First-principles data

Calculations on Ni5GeAs2 in Immm with PBEsol yield a compression modulus of 179 GPa.